First-principles data

Si dangling bond (backed by one Ge, one O and one Si) near the interface of HfO2/SiO2 on Si0.5Ge0.5(001) strained to Si, 0.4 Å into the Si0.5Ge0.5 from interface 4, the lower (001) face of Si0.5Ge0.5 against SiO2, total charge 0, reaction: Si• + H2O → Si-OH + H; r2SCAN+rVV10 (remark: one path at one site in one model; the released atom ends up bonded, not free; more than one step, with one saddle converged; not checked against measurements); TS energy referenced to the separated reactants, neutral dangling bond and gas-phase H2O: -0.21 eV
a Ga dangling bond (backed by three N) near the interface of SiO2 on GaN(1-100), 0.7 Å into the GaN from interface 2, total charge 0, reaction: Ga• + H2O → Ga-OH + H; HISS (remark: one path at one site in one model; a doubtful saddle; no saddle lies above both ends; not checked against measurements); TS energy referenced to the separated reactants, neutral dangling bond and gas-phase H2O: 1.52 eV